HSE06 run on H_i near the Si3N4/Al0.25Ga0.75N interfaces (polar faces of Al0.25Ga0.75N), 3.6 Å into the Al0.25Ga0.75N from interface 1, the metal face, (0001), of Al0.25Ga0.75N against Si3N4, bonded to 1 N at charge +1, bonded to 1 Al + 2 Ga at charge -1 (remark: one site in one model; the H stays a proton, with its electrons on the stack's own atoms; this method missed its lab check) finished: isotropic Ga-69 hyperfine coupling of the atom with the most spin (charge state 0) = 2016.0 MHz